First-principles data

* RuCl₂(CO)₃ on C₂H₅/Ru(0001) at a precoverage of 3.9 C₂H₅/nm², slab cell with a surface area of 1.02 nm²: rev-vdW-DF2 shortest Ru(adsorbate)–Ru(surface) bond length 2.64 Å, d_min(C–Ru), adsorbate C to surface Ru 2.02 Å, d_min(Cl–Ru), adsorbate Cl to surface Ru 2.45 Å, largest Ru-C bond length inside the adsorbate 2.09 Å, largest C-O bond length inside the adsorbate 1.20 Å, largest Ru-Cl bond length inside the adsorbate 2.70 Å